Computed values

rev-vdW-DF2 predicts that a neutral vacant hafnium site (next to 4 Hf and 12 Zn) in ScHf3Zn8 (P3m1) (36-site supercell) has an electronic density of states near the Fermi level (within about 0.4 eV) of 0.811 states/eV per atom.
PBEsol+DMFT predicts that HfZrMoS6 (P312) has a theoretical band gap E_g of 0.00 eV.
DFT (PBEsol) gives a neutral vacant phosphorus site (site 1 of 4) in InGa5P6 (R3) (24-site supercell) a theoretical maximum bandgap in the neighbourhood of the Fermi energy of 0.325 eV and a theoretical energy gap between occupied and unoccupied states of 0.000 eV.
rev-vdW-DF2 predicts that a nanosheet of SnHgSe2 (R3m) (1-layer) (remark: doubtful) has an ionization potential of 5.07 eV.
B1WC predicts that ZnIn2Se3S (Cm) (remark: doubtful: it includes the strain energy of another functional's geometry) has a mixing enthalpy with respect to P-42m ZnIn2Se4 and P-42m ZnIn2S4 of 2.716 meV/atom.
DFT (r2SCAN) predicts that ordered Mg0.5Cd0.5Te(110) (Pmc21) (15.8 Å thick film) has a surface energy σ of 0.30 J m⁻².
vdW-DF3-opt2 gives K2AuAgO4 (Amm2) a CBM effective mass of 1.05 m₀.
hybrid DFT (HSE06) predicts that Ba2Al(10-10) (P-62m) (7.6 Å thick film) (remark: doubtful: it includes the strain energy of another functional's geometry) has a surface energy σ of 0.39 J m⁻².
HISS+SOC gives Ga2AlSb3(10-10) (P63mc) (3.7 Å thick film) (remark: doubtful: it includes the strain energy of another functional's geometry) a surface energy σ of 0.46 J m⁻².
hybrid DFT (HSE06) gives the (100) surface of YRu2GeSi (I4mm) (8.3 Å film) (remark: doubtful: it includes the strain energy of another functional's geometry) a surface energy σ of 2.32 J m⁻².
AM05 predicts that a neutral F interstitial in ScSi2NbO8 (I-4) (48-atom cell, from the pure elements) (remark: doubtful: it includes the strain energy of another functional's geometry) has a defect formation enthalpy ΔH_f of 1.67 eV.
DFT (r2SCAN) predicts that In3Ga3P2Sb2As2 (C2) has a formation energy per atom of -0.31 eV atom⁻¹.
EV93 predicts that M'-type DyTaO4(010) (5.4 Å thick film) (remark: not the ground state) has an ionization potential of 5.71 eV.
hybrid DFT (HSE06) gives NbW3Mo6(010) (P21/m) (4.4 Å thick film) an electronic density of states near the Fermi level (within about 0.2 eV) of 0.777 states/eV per atom.
hybrid DFT (HSE06) gives ScIn2AlN4 (R-3m) a theoretical maximum bandgap in the neighbourhood of the Fermi energy of 2.936 eV and a theoretical energy gap between occupied and unoccupied states of 2.936 eV.
DFT (PBEsol) predicts that a neutral vacant oxygen site (site 1 of 4) in V2TaNbO8 (Cmm2) (24-site supercell) has an electronic density of states near the Fermi level (within about 0.4 eV) of 0.412 states/eV per atom, a spin polarization P close to the Fermi level of 55.20 %, a M_tot per cell of 9.64 μ_B and a maximum local spin moment of 1.964 μ_B.
hybrid DFT (HSE06) gives substitutional gold on the platinum site in Nb7Pt (R-3m) (1 out of 4) an electronic density of states near the Fermi level (within about 0.4 eV) of 0.615 states/eV per atom.
DFT (PBEsol) gives B substituting for N (next to 3 Hf, 2 Ti and 1 Zr) in Hf5ZrTi2N4 (P1) (1 in 12) an electronic density of states near the Fermi level (within about 0.4 eV) of 0.478 states/eV per atom.
hybrid DFT (HSE06) gives the (010) surface of RuIrCo3 (Imm2) (7.1 Å film) a total magnetic moment per atom of 1.75 μB/atom.
DFT (r2SCAN) predicts that Y2Rh2Au (P4/mbm) has an a of 7.236 Å, a unit-cell parameter c of 3.844 Å, a density of 9.581 g/cm³, a mean nearest-neighbour (NN) spacing of 2.752 Å and a closest atom–atom distance of 2.697 Å.
TM predicts that CuHg2GaTeS3 (Cm) (remark: doubtful: it includes the strain energy of another functional's geometry) has a mixing enthalpy with respect to I-42m CuHg2GaS4 and I-42m CuHg2GaTe4 of 17.48 meV/atom.
DFT (r2SCAN) predicts that substitutional iridium on the platinum site in PtPd6Au (P4/mmm) (1 out of 4) has an electronic density of states near the Fermi level (within about 0.4 eV) of 1.452 states/eV per atom.
DFT (PBEsol) predicts that SrLaCo(100) (Cmcm) (7.8 Å thick film) has a surface energy σ of 0.69 J m⁻².
PBEsol+SOC predicts that TbCuSb2(100) (P4/nmm) (4.3 Å thick film) has an electronic density of states near the Fermi level (within about 0.2 eV) of 2.187 states/eV per atom, a maximum local spin moment of 5.530 μ_B and a maximum magnitude of the site-projected orbital moment of 1.961 μ_B.
DFT (LDA) gives In5N2PAs2(100) (Imm2) (3.9 Å thick film) a conduction band minimum below the vacuum level of 4.08 eV.
WC predicts that substitutional cadmium on the palladium site in SrMgPdGe2 (I-4m2) (1 out of 5) has an electronic density of states near the Fermi level (within about 0.4 eV) of 0.285 states/eV per atom.
DFT (PBEsol) predicts that Hf2MoPtSi2(010) (Pmc21) (15.4 Å thick film) has a surface energy σ of 2.52 J m⁻².
HISS gives SrCaGe(100) (P4/nmm) (12.2 Å thick film) an ionization potential of 3.01 eV.
hybrid DFT (HSE06) predicts that substitutional tantalum on the platinum site in PtTe (R-3m) (1 out of 14) has an electronic density of states near the Fermi level (within about 0.4 eV) of 0.365 states/eV per atom.
DFT (r2SCAN) predicts that MnAu2Zn(110) (Fm-3m) (8.9 Å thick film) has an electronic density of states near the Fermi level (within about 0.2 eV) of 0.387 states/eV per atom and a maximum local spin moment of 4.486 μ_B.
hybrid DFT (HSE06) predicts that Y3RhIn2Al3(10-10) (P-62m) (12.3 Å thick film) has a work function Φ of 3.52 eV.
r2SCAN+D3(BJ) gives substitutional tin on the gallium site (site 2 of 7) in InGa7P5As3 (Pm) (1 out of 28) (remark: doubtful) an energy of substitution of 1.80 eV.